Simulation summary

the transition state of the gas-phase ligand exchange PtH(CH3)(cod) + SiH4 → PtH2(cod) + SiH3CH3, singlet path, step 1 of 2; cod: 1,5-cyclooctadiene / ωB97X-D3(BJ) / Pt-C distance (bond that the reaction breaks) 2.14 Å / Pt-C Mayer bond order (bond that the reaction breaks) 0.82 / Si-H distance (bond that the reaction breaks) 1.56 Å / Si-H Mayer bond order (bond that the reaction breaks) 0.74 / Pt-H distance (bond that the reaction forms) 1.84 Å / Pt-H Mayer bond order (bond that the reaction forms) 0.20